ordered In0.5Ga0.5Se, free-standing 2D crystal by DFT-PBE (remark: doubtful) -> VBM depth below vacuum 5.70 eV
germanium dioxide(001) slab in I4_1/amd, film 9.1 angstroms in thickness by DFT-PBEsol -> surface formation energy 1.89 J/m²
barium chloride, (110) surface slab, ~10 Å thick, outermost Ba replaced by Sr by DFT-PBE -> EA 1.83 eV
Sc2AlInGa2N6 in C2 by DFT (LDA) -> average bond length from In to its 6 closest atoms 2.230 Å, average bond length from Ga to its 6 closest atoms 2.150 Å